- non-crystalline In–Ga–Zn oxide with [In]:[Ga]:[Zn] = 4:1:1, O atom (bonded to 4 In at 2.07 to 2.32 Å), pristine, quenched model 3: r2SCAN with semicore states (remark: such values missed their lab check; a learned potential made the glass) ¹⁷O quadrupolar coupling constant C_Q -2.67 MHz
- amorphous-phase InGaZnO4, O atom (bonded to 2 Ga and 1 Zn; 3.43 Å from the defect) at interstitial H (charge +1; as a hydroxyl; nearest metals Ga at 2.5 Å, Zn at 2.5 Å, Zn at 2.7 Å, Ga at 2.7 Å and Ga at 2.8 Å): DFT-r2SCAN (remark: such values missed their lab check; a learned potential made the glass; includes a lasting rearrangement of the glass) ¹⁷O quadrupolar coupling constant C_Q 4.98 MHz, η_Q 0.50
- amorphous In-Ga-Zn oxide (In:Ga:Zn = 3:1:2), O atom (bonded to 1 In and 2 Ga; 2.91 Å from the defect) at an O vacancy (charge +2; the missing O was bonded to 1 In, 1 Ga and 2 Zn; nearest metals Zn at 2.3 Å, In at 2.7 Å, Zn at 2.7 Å, Ga at 2.9 Å and Ga at 3.3 Å): HSE06 on r2SCAN geometries (remark: such values missed their lab check; a learned potential made the glass) ¹⁷O quadrupolar coupling constant C_Q 5.11 MHz
- amorphous In-Ga-Zn oxide (In:Ga:Zn = 1:3:2), O atom (neighbours Ga at 1.82 Å (which has 4 O), Ga at 1.87 Å (5 O), Zn at 2.01 Å (5 O); 3.31 Å from the defect) at an O vacancy (charge +2; the missing O was bonded to 1 In, 1 Ga and 1 Zn; nearest metals In at 2.4 Å, Zn at 2.4 Å, Ga at 3.2 Å, Ga at 3.3 Å and In at 3.4 Å): HSE06 on r2SCAN geometries (remark: such values missed their lab check; a learned potential made the glass; includes a lasting rearrangement of the glass) ¹⁷O quadrupolar coupling constant C_Q 5.90 MHz, η_Q 0.41